DFT (r2SCAN) predicts that a Ga atom (bonded to 4 O; 2.47 Å from the defect) at interstitial H (charge -1; as a hydroxyl; nearest metals Ga at 2.5 Å, Ga at 2.5 Å, Zn at 2.6 Å, Zn at 3.0 Å and In at 3.3 Å) in amorphous-phase InGaZnO4 (remark: not checked against measurements; a learned potential made the glass; it may ionize in a larger cell; metals trap two of the electrons, and in HSE06 such forms are almost never as stable as charge +1; includes a lasting rearrangement of the glass; without the cell's charged background, about 0.2 eV higher per unit of positive charge; with the core hole its sign may differ) has an initial-state ΔBE(Ga 1s) vs. the Ga mean in the defect-free film of 0.14 eV and a Ga 1s BE shift (initial state only, same atom, defective minus pristine) of -0.01 eV.